DFT results

DFT-PBEsol predicts that MgZn3Zr4Rh4 (space group I4mm, No. 107) has a near-Fermi-level density of states (DOS, window half-width ≈ 0.4 eV) of 0.609 states/eV per atom, a Voigt–Reuss–Hill shear modulus of 60.07 GPa, a Hill Young's modulus E_H of 157.4 GPa, a highest zone-center phonon frequency of the computed cell of 317.7 cm-1, a mixing energy relative to MgZrRh and ZnZrRh in the P4/nmm structure of -1.058 meV atom⁻¹ and an isotropic Poisson ratio (VRH) of 0.310.

r2SCAN+rVV10 gives LiIrBi2O6 (space group R3, No. 146) a near-Fermi-level density of states (DOS, window half-width ≈ 0.4 eV) of 0.452 states/eV per atom.

MS-PBEl predicts that ScHfAg (space group P2_1/m, No. 11) has a near-Fermi-level density of states (DOS, window half-width ≈ 0.4 eV) of 0.832 states/eV per atom.

MS-PBEl predicts that Ti6InBi (space group P-6m2) has a near-Fermi-level density of states (DOS, window half-width ≈ 0.4 eV) of 1.219 states/eV per atom.

DFT-PBEsol predicts that V2Al3 (space group P-1, No. 2) has a near-Fermi-level density of states (DOS, window half-width ≈ 0.4 eV) of 0.493 states/eV per atom.

DFT-r2SCAN predicts that anti-CdI2-type dititanium oxide has a near-Fermi-level density of states (DOS, window half-width ≈ 0.4 eV) of 0.360 states/eV per atom.

DFT-r2SCAN predicts that Nb6As5P (space group P-62m, No. 189) (in the Mo6As5P lattice) has a near-Fermi-level density of states (DOS, window half-width ≈ 0.4 eV) of 0.262 states/eV per atom.

DFT-HSE06 gives Hf5TiSn2 (space group I4/mmm) a near-Fermi-level density of states (DOS, window half-width ≈ 0.4 eV) of 0.741 states/eV per atom and a highest zone-center phonon frequency of the computed cell of 178.1 cm-1.

DFT-HSE06 predicts that PdZnAs (space group F-43m, No. 216) has a near-Fermi-level density of states (DOS, window half-width ≈ 0.4 eV) of 0.297 states/eV per atom.

MS-B86bl gives MgY3Ga2 (space group P4/mmm, No. 123) a near-Fermi-level density of states (DOS, window half-width ≈ 0.4 eV) of 0.645 states/eV per atom.

DFT-HSE06 gives hexagonal ditantalum nitride (space group P-31m, No. 162) a near-Fermi-level density of states (DOS, window half-width ≈ 0.4 eV) of 0.275 states/eV per atom.

DFT-r2SCAN predicts that ordered PtSi0.5Ge1.5 (space group Pm, No. 6) has a near-Fermi-level density of states (DOS, window half-width ≈ 0.4 eV) of 0.347 states/eV per atom, a highest zone-center phonon frequency of the computed cell of 366.9 cm-1 and a mixing energy relative to PtGe2 and PtSi2 in the Pnnm structure of -0.371 meV atom⁻¹.